H-transfer step from adsorbed CH2C(O)CC(C)O to the Mo(321) surface, CH2C(O)CC(C)O* → CHC(O)CC(C)O* + H*
functional: harmonic transition-state theory on r2SCAN+rVV10//rev-vdW-DF2
remark: the same calculation in rev-vdW-DF2 missed its lab check on barriers
base-10 logarithm of the forward reaction rate constant in s⁻¹ at 200 °C: 10.0
base-10 logarithm of the forward reaction rate constant in s⁻¹ at 300 °C: 10.6
base-10 logarithm of the forward reaction rate constant in s⁻¹ at 400 °C: 11.0
300 °C reverse rate constant per site at unit coverages, log10(k/s⁻¹): 3.9